First-principles data

Task: estimate the DFT (LDA) result for the (010) surface of MgVO3 (space group Cmcm) (10.1 Å film).
Answer: IP 4.5 eV

Q: What does HSE12 give for a monoclinic Cd$_2$ZnWO$_6$(010) slab (space group P2$_1$/c, monoclinic) (11.0 Å film)?
A: The IP is 8.0 eV.

Q: What does TPSS give for the (110) surface of CsZnBr3 (space group C2/m) (7.7 Å film)?
A: The IP is 6.5 eV.

Q: What does DFT-r2SCAN give for Te substituting for Br in a sheet of CuC2NH2Br (16.7% Te) (remark: doubtful)?
A: The IP is 4.4 eV.

Q: What does DFT-HSE06 give for a rhombohedral HfTeH$_2$(11$\bar{2}$0) slab (space group R3m, rhombohedral) (5.3 Å film)?
A: The IP is 5.3 eV.

Q: What does DFT (LDA) give for an orthorhombic Mg$_2$ZnO$_3$(110) slab (space group Cmc2$_1$, orthorhombic) (9.8 Å film)?
A: The IP is 6.1 eV.

Q: What does DFT-PBEsol give for a monoclinic ordered Bi$_2$Se$_{0.5}$Te$_{2.5}$(010) slab (space group C2/m, monoclinic) (4.3 Å film)?
A: The IP is 4.9 eV.

Task: estimate the DFT-PBEsol result for an orthorhombic CoPSe(100) slab (space group Pca2$_1$, orthorhombic) (11.0 Å film).
Answer: IP 5.0 eV

Q: What does r²SCAN+rVV10 give for a trigonal RbLiRuF$_6$(11$\bar{2}$0) slab (space group P312, trigonal) (5.3 Å film) (remark: doubtful: the run may have ended in a false, metastable or unconverged electronic or spin state)?
A: The IP is 6.3 eV.

Q: What does DFT-HSE06 give for the (001) surface of GdBiO4 (space group P21/c) (11.6 Å film)?
A: The IP is 6.9 eV.

Task: estimate the LAK result for a tetragonal AgAlSe$_2$(101) slab (space group P4$_2$/m, tetragonal) (17.2 Å film).
Answer: IP 6.1 eV

Q: What does DFT-PBEsol give for the (010) surface of Sn2Se3 (space group Pnma) (6.0 Å film) (remark: doubtful: the cells may differ in a second way, such as a distortion that only some of them made, so their differences needn't come from the stated change)?
A: The IP is 5.6 eV.

Q: What does DFT-HSE06 give for a monoclinic PbCuF$_4$(010) slab (space group C2/m, monoclinic) (5.7 Å film) (remark: doubtful: the cells may differ in a second way, such as a distortion that only some of them made, so their differences needn't come from the stated change)?
A: The IP is 8.5 eV.

Task: estimate the HISS+SOC result for a Se dopant on a Te site (SeTe) in a sheet of GeTe (11.1% Se) (remark: doubtful).
Answer: IP 5.8 eV

Q: What does sX-LDA give for an ε-In$_2$S$_3$(10$\bar{1}$0) slab (5.7 Å film)?
A: The IP is 7.2 eV.

Q: What does r²SCAN+D3(BJ) give for a two-dimensional crystal of orthorhombic Pd$_2$Se$_3$ (space group Cmcm, orthorhombic) (1 layer)?
A: The IP is 4.9 eV.